Computed values

According to MS2, NbCrAlC (P6̄m2) ((112̄0) biaxial strain, ε = +1.6%) has a density of states within about 0.2 eV of the Fermi level of 0.576 states/eV per atom. According to DFT (PBEsol), MnFePd₃Ni₃ (P4̄m2) ((001) biaxial strain, ε = -2%) has a density of states within about 0.2 eV of the Fermi level of 0.691 states/eV per atom, a spin polarisation near the Fermi level of -38.22 %, a largest spin moment on one atom of 3.617 μB, an energy relative to the unstrained cell of 8.503 meV/atom and a mean in-plane stress, positive in tension of -5.564 GPa. At the DFT (r2SCAN) level, TaWN₂ (Pmm2) shows a density of states within about 0.2 eV of the Fermi level of 0.383 states/eV per atom and a mean Fermi velocity of 5.147 10⁵ m/s. According to r2SCAN+rVV10, a 2D sheet of TaWS₂Te₂ has a density of states within about 0.2 eV of the Fermi level of 0.523 states/eV per atom. According to DFT (PBEsol), Ge₅C₃ (Cm) (+3% (001) biaxial strain, out-of-plane dimension fixed) has a density of states within about 0.2 eV of the Fermi level of 0.124 states/eV per atom and a mean in-plane stress, positive in tension of 7.214 GPa. According to DFT (PBE), ordered CrW₀.₅Mo₀.₅N₂ (P3m1) ((0001) biaxial strain, ε = -1%) has a density of states within about 0.2 eV of the Fermi level of 0.553 states/eV per atom, an energy relative to the unstrained cell of 4.264 meV/atom and a mean in-plane stress, positive in tension of -7.352 GPa. According to DFT (r2SCAN), CuMgSe2 (R3m) has a density of states within about 0.2 eV of the Fermi level of 0.597 states/eV per atom and a mean Fermi velocity of 3.517 10⁵ m/s. According to rev-vdW-DF2, 1T-tantalum(IV) selenide (under 2 GPa) has a density of states within about 0.2 eV of the Fermi level of 0.492 states/eV per atom and a mean Fermi velocity of 5.582 10⁵ m/s. At the DFT (PBEsol) level, Zr₅CO₄ (R3̄m) (under 6 GPa) shows a density of states within about 0.2 eV of the Fermi level of 0.355 states/eV per atom. According to DFT (PBEsol), SrTl2 (P63/mmc) (on the lattice of BaTl2) has a density of states within about 0.2 eV of the Fermi level of 0.339 states/eV per atom. According to WC, tetragonal lanthanum carbide (I4/mmm) (+0.8% axial strain in the [001] direction) has a density of states within about 0.2 eV of the Fermi level of 0.330 states/eV per atom, a mean Fermi velocity of 7.520 10⁵ m/s, an energy relative to the unstrained cell of 1.255 meV/atom and a uniaxial stress, positive in tension of 2.921 GPa. At the DFT (PBEsol) level, PdCu3 (Pmmm) shows a density of states within about 0.2 eV of the Fermi level of 0.313 states/eV per atom and a mean Fermi velocity of 7.753 10⁵ m/s.